Task: estimate the DFT-PBEsol result for Ti_4 cluster on the bare (0001) surface of θ-TaN with Ta as the outermost layer (adsorbed without reacting with the surface) (remark: the same calculation in r2SCAN+rVV10 missed its lab check).
Answer: energy of the heaped or upright form less the flat-lying form 2.25 eV

Q: What does detailed balance with unit sticking on r²SCAN+rVV10//rev-vdW-DF2 give for adsorbed MoO2Cl2 on Si-terminated Mo5Si3(110) (remark: the same calculation in rev-vdW-DF2 missed its lab check on binding energies)?
A: The log10 of the thermal desorption rate constant k_des in s⁻¹ at 200 °C is -12.3, the log10 of the thermal desorption rate constant k_des in s⁻¹ at 300 °C is -6.9 and the log10 of the thermal desorption rate constant k_des in s⁻¹ at 400 °C is -3.1.

Q: What does DD-RSH-CAM give for interstitial Pt in 2H-MoS2 (space group P63/mmc) (remark: a lower state may be missing; a further charge may be stable; this method missed its lab check)?
A: The sole stable charge state is 0.00 e.

Q: What does HSE06 on r²SCAN geometries give for an In atom (neighbours O at 2.05, 2.13, 2.14, 2.21, 2.34 and 2.41 Å; nearest metal In at 3.09 Å; 5.46 Å from the defect) at an O vacancy (charge +1; the missing O was bonded to 2 In and 1 Ga; nearest metals Ga at 1.9 Å, In at 2.1 Å, In at 2.7 Å, Ga at 3.5 Å and Ga at 3.5 Å) in a-In-Ga-O (cation ratio In:Ga = 1:2) (remark: not checked against measurements; a learned potential made the glass; this method's Ga and In couplings were 30 to 70% too small in two measured radicals; the isotropic part lacks core polarization; this form is never the stable one in HSE06)?
A: The isotropic ¹¹⁵In HFCC is 24.3 MHz, the principal value of A(¹¹⁵In) with the smallest magnitude is 22.8 MHz, the intermediate-magnitude principal value of the ¹¹⁵In hyperfine tensor is 23.0 MHz and the principal value of A(¹¹⁵In) with the largest magnitude is 27.2 MHz.

Q: What does DFT-r2SCAN give for the (10-10)-plane 180° domain wall of wz-BeO ((10-10) inversion domain boundary, IDB* structure, εxx = εyy = +4% with z ∥ c) (remark: not checked against measurements)?
A: The domain wall energy per unit area is 182.5 mJ/m², the areal energy barrier for rigid domain-wall motion by one step is 422.8 mJ/m² and the ΔP across the domain wall is 227.6 μC cm⁻².

Q: What does ωB97M-V//ωB97X-D3(BJ) give for the gas-phase dissociative ionization e⁻ + ZnMe(SH) → ZnMe + SH⁺ + 2 e⁻ (remark: not checked against measurements)?
A: The 0 K thermochemical threshold energy is 14.11 eV.

Task: estimate the ωB97M-V without VV10//ωB97X-D3(BJ) result for gaseous SiCl2(thf) (name: dichloro(tetrahydrofuran)silicon).
Answer: permanent dipole moment 6.35 D

Task: estimate the r²SCAN+rVV10 result for the reaction SiHCl3(g) → SiCl3* + H* (dissociative adsorption) at neighbouring atoms of two dimers in one row (bare Ge and bare Ge) on bare silicon (001) wafer surface, 2×1 reconstructed (2.36 nm² surface cell).
Answer: d(Si–Ge) at the TS (bond formed) 2.66 Å, d(H–Ge) at the TS (bond formed) 1.92 Å, TS bond length of the Si–H bond that is cleaved 1.63 Å and lower bound on the imaginary frequency of the transition state 59 cm⁻¹